Calculated properties

We ran WC on the (110) surface of Mn2NiAl3 (P4/mmm) (5.9 Å film) (remark: doubtful: it includes the strain energy of another functional's geometry) and found that its surface energy is 2.17 J/m².

We ran DFT (PBEsol) on the (10-10) facet of Cu2Al (P-3m1, no. 164) (7.1 Å thick film) (remark: doubtful: the cells may differ in a second way, such as a distortion that only some of them made, so their differences needn't come from the stated change) and found that its surface energy is 1.59 J/m².

When the (001) facet of FePd3Au (C2/c, no. 15) (9.0 Å thick film) is calculated with DFT (PBEsol), the surface energy is 1.59 J/m².

We ran HSE06 hybrid DFT on the (100) facet of AgIn2Sn2 (I4mm, no. 107) (13.0 Å thick film) (remark: doubtful: it includes the strain energy of another functional's geometry) and found that its surface energy is 0.39 J/m².

When the (010) facet of Zr2Mo3Si4 (P21/c, no. 14) (13.4 Å thick film) is calculated with HSE06 hybrid DFT (remark: doubtful: it includes the strain energy of another functional's geometry), the surface energy is 2.41 J/m².

When the (110) facet of Co2AlSi (P4/mmm, no. 123) (3.8 Å thick film) is calculated with DFT (PBEsol), the surface energy is 2.27 J/m².

When the (110) facet of BSi2As (I-42d, no. 122) (5.4 Å thick film) is calculated with PET-MAD-S 1.6 (machine-learned potential), the surface energy is 1.51 J/m².

We ran MS2 on the (010) facet of CsAuS (Cmcm, no. 63) (8.4 Å thick film) (remark: doubtful: it includes the strain energy of another functional's geometry) and found that its surface energy is 0.20 J/m².

We ran HSE12s on the (110) facet of CoPtCuAl5 (P4mm, no. 99) (6.0 Å thick film) (remark: doubtful: it includes the strain energy of another functional's geometry) and found that its surface energy is 1.29 J/m².

We ran DFT (PBEsol) on the (100) facet of Co4Pt3 (I4/mmm, no. 139) (5.3 Å thick film) (remark: doubtful: the cells may differ in a second way, such as a distortion that only some of them made, so their differences needn't come from the stated change) and found that its surface energy is 2.21 J/m².

We ran r2SCAN meta-GGA on the (010) facet of Hg2Zn2STe3 (Cm, no. 8) (6.5 Å thick film) and found that its surface energy is 0.19 J/m².

We ran r2SCAN meta-GGA on the (0001) facet of Ca2Mg4Zn (R-3m, no. 166) (14.8 Å thick film) and found that its surface energy is 0.66 J/m².

When the (010) facet of BaCuBiSe3 (P21/m, no. 11) (4.2 Å thick film) is calculated with HSE06 hybrid DFT, the surface energy is 0.34 J/m².

We ran DFT-LDA on the (110) facet of ZrTiPd2 (P4/mmm, no. 123) (8.7 Å thick film) (remark: doubtful: it includes the strain energy of another functional's geometry) and found that its surface energy is 1.96 J/m².

We ran r2SCAN meta-GGA on the (010) surface of TaNiGe (Pnma) (3.7 Å film) and found that its surface energy is 2.07 J/m².

We ran optB88-vdW on the (110) facet of WTi3Mo2C6 (C2/m, no. 12) (8.6 Å thick film) (remark: doubtful: it includes the strain energy of another functional's geometry) and found that its surface energy is 2.48 J/m².

We ran MACE-MPA-0 (machine-learned potential) on the (001) facet of MgHf2O5 (Cmcm, no. 63) (10.4 Å thick film) and found that its surface energy is 1.63 J/m².

When the (110) facet of Zr2NbRh (P4/mmm, no. 123) (9.3 Å thick film) is calculated with DFT (PBEsol), the surface energy is 1.97 J/m².

When the (101) facet of ScAgTe2 (P-421m, no. 113) (15.1 Å thick film) is calculated with DFT (PBEsol), the surface energy is 0.52 J/m².

When the (101) facet of Li4SSe (P4/mmm, no. 123) (13.4 Å thick film) is calculated with vdW-DF2 (remark: doubtful: it includes the strain energy of another functional's geometry), the surface energy is 0.36 J/m².

When the (010) facet of BeCd2SeTe2 (Imm2, no. 44) (8.5 Å thick film) is calculated with DFT (PBEsol), the surface energy is 0.33 J/m².

When the (100) facet of NbZnGa (P4/nmm, no. 129) (5.5 Å thick film) is calculated with r²SCAN+SOC, the surface energy is 2.03 J/m².

When the (11-20) surface of SrPbSe2 (R-3m) (8.7 Å film) is calculated with DFT (PBEsol), the surface energy is 0.53 J/m².

We ran PET-OMat-S (machine-learned potential) on the (11-20) facet of TaMoSi2C4 (P3m1, no. 156) (4.7 Å thick film) and found that its surface energy is 1.94 J/m².

When the (100) facet of Mg2SnSiAs4 (I-4, no. 82) (15.0 Å thick film) is calculated with DFT (PBEsol), the surface energy is 0.77 J/m².

We ran PET-OMAD-S+D3(BJ) (machine-learned potential) on the (100) facet of Ba2YTaO6 (I4/m, no. 87) (5.9 Å thick film) and found that its surface energy is 1.43 J/m².

When the (100) facet of BaCdBiF (P4/nmm, no. 129) (9.3 Å thick film) is calculated with HSE06 hybrid DFT, the surface energy is 0.45 J/m².

We ran PET-OMat-S (machine-learned potential) on the (100) facet of LaRhNiP2 (P4/nmm, no. 129) (8.1 Å thick film) and found that its surface energy is 1.03 J/m².

When the (11-20) surface of Ta2BP (P63/mmc) (8.3 Å film) is calculated with PET-OMAD-S (machine-learned potential), the surface energy is 3.11 J/m².

We ran sX-LDA on the (11-20) facet of Ba2AuO2I (R-3m, no. 166) (4.3 Å thick film) (remark: doubtful: it includes the strain energy of another functional's geometry) and found that its surface energy is 0.44 J/m².

When the (010) facet of Sr4Ca3Au2 (C2/m, no. 12) (8.3 Å thick film) is calculated with r2SCAN meta-GGA, the surface energy is 0.47 J/m².

We ran r2SCAN meta-GGA on the (001) surface of γ-LiFeO2 (I41/amd) (4.1 Å film) and found that its surface energy is 0.95 J/m².